DFT results

## SrRhIrGe2 (space group I-4m2)
vdW-DF-cx results
remark: without LO-TO splitting
top optical phonon: 265 cm-1